[r2SCAN] AgGaGeO4 (I-4), (110) surface, ending in O over AgGa, from the bulk band edges: electron affinity = 5.42 eV
[HSE06] Na2Si2O5 (P21/c), (001) surface, ending in Na over NaO, from the bulk band edges: electron affinity = -0.28 eV
[HSE06] CuLaOS (P4/nmm), (102) facet, CuO-terminated, with LaS beneath, from the bulk band edges: electron affinity = 1.56 eV
[HSE06] Cu2In2Se3S (C2), (110) surface, ending in Cu over Se, from the bulk band edges: electron affinity = 4.84 eV
[r2SCAN] Nd2O7Pt2 (Fd-3m), (331) facet, terminated by 2 O, with NdPt (out of NdPt3) and 2 O beneath, from the bulk band edges (remark: 4f levels left out): electron affinity = 3.83 eV
[HSE06] Cu2Rb2S4Ti (P42/mcm), (101) facet, S-terminated, with S beneath, from the bulk band edges: electron affinity = 2.59 eV
[HSE06] Mo2O8Zr (C2/m), (001) facet, O-terminated, with Mo beneath, from the bulk band edges: electron affinity = 5.50 eV
[HSE06] rhombohedral Sb2Se3, (0001) facet, Se-terminated, with Sb beneath, from the bulk band edges: electron affinity = 4.90 eV; vs lab value: Sb2Se3 (Pnma): electron affinity = 4.15 eV
[r2SCAN] Ba4Hf3O10 (I4/mmm), (105) surface, ending in half a plane of Ba2O over O, from the bulk band edges: electron affinity = 0.18 eV
[r2SCAN] alpha-B2CuO6Sr2, (001) facet, terminated by 2 O, with SrB beneath, from the bulk band edges: electron affinity = 3.18 eV
[HSE06] ordered InAs0.75P0.25 (Pmm2), (010) facet, InAs-terminated, with InAs and InAs beneath, from the bulk band edges: electron affinity = 4.59 eV
[r2SCAN] ordered CaSe0.5S0.5 (R-3m), (21-34) facet, Ca2SeS-terminated, with Ca2SeS beneath, from the bulk band edges: electron affinity = 2.39 eV
[r2SCAN] scheelite-type AsLaO4, (112) facet, O-terminated, with O, O and O beneath, from the bulk band edges: electron affinity = 2.50 eV
[r²SCAN+rVV10] wurtzite AsIn (P63mc), (11-20) facet, AsIn-terminated, with AsIn beneath, from the bulk band edges: electron affinity = 4.81 eV; vs lab value: AsIn (zincblende, F-43m): electron affinity = 4.92 eV (298 K)
[r²SCAN+rVV10] InK2NaSb2 (Cmce), (110) facet, K-terminated, with Sb and Na beneath, from the bulk band edges: electron affinity = 2.70 eV
[HSE06] F6Li2Sn (P42/mnm), (001) facet, LiF2-terminated, with SnF2 beneath, from the bulk band edges: electron affinity = 2.57 eV
[HSE06] RbHoSe2 (R-3m), (0001) surface, ending in half a plane of Rb over Se, from the bulk band edges (remark: The ionisation energy lies outside the usual range, so it may be wrong; 4f levels left out): electron affinity = -0.75 eV
[r2SCAN] Al3Fe (P42/mnm), (111) facet, terminated by 2 Al, with Fe beneath, from the bulk band edges: electron affinity = 4.22 eV
[HSE06] C2H8Cl2CuN4 (C2/c), (11-1) facet, terminated by 3 N, with H2N beneath, from the bulk band edges: electron affinity = 4.29 eV
[r2SCAN] ordered Ge0.3125Si0.6875 (Cm), (001) facet, terminated by a half layer of Ge, with Si, Si, Ge, Si, Si, Si, Si, Si and Si beneath, from the bulk band edges: electron affinity = 4.10 eV
[r2SCAN] BaSi2O4(OH)2·2H2O (P21/c), (100) surface, ending in H over half a plane of O2H2 and OH, from the bulk band edges: electron affinity = 1.03 eV
[HSE06] Ag2BaMnO8V2 (P-3), (10-10) facet, terminated by O (out of AgVO2), with AgVO (out of AgVO2) and O beneath, from the bulk band edges: electron affinity = 3.44 eV
[r2SCAN] double perovskite IrLa2O6Zn, (001) facet, La2O2-terminated, with 2 O beneath, from the bulk band edges: electron affinity = 2.51 eV
[HSE06] As2O3 (P21), (10-5) facet, O-terminated, with AsO2 beneath, from the bulk band edges: electron affinity = 2.71 eV
[HSE06] 33R-SiC (R3m), (01-12) surface, ending in C over Si, C, Si (out of SiC) and C, from the bulk band edges: electron affinity = 3.70 eV; vs lab value: SiC (4H, P63mc): electron affinity = 3.2 eV
[r2SCAN] CaO2Zn (Pna21), (110) facet, O-terminated, with Zn, O and Ca beneath, from the bulk band edges: electron affinity = 2.31 eV
[HSE06] rhombohedral La2MnNiO6, (10-14) facet, terminated by 2 O, with La2NiMnO2 beneath, from the bulk band edges: electron affinity = 3.85 eV
[HSE06] X1-O5SiY2, (10-1) facet, O-terminated, with 2 O beneath, from the bulk band edges: electron affinity = 1.05 eV
[r2SCAN] AgO4PdRh (Imma), (110) facet, terminated by 2 O, with PdRh beneath, from the bulk band edges: electron affinity = 5.32 eV
[HSE06] AsPSnZn (I212121), (101) facet, terminated by a half layer of P, with Zn beneath, from the bulk band edges: electron affinity = 3.94 eV
[HSE06] Cd2Zn2TeSe3 (C2), (11-1) surface, ending in ZnSe over CdSe, from the bulk band edges: electron affinity = 4.24 eV
[r2SCAN] Mg2C3 (C2/m), (010) surface, ending in Mg2C3 over Mg2C3, from the bulk band edges: electron affinity = 2.33 eV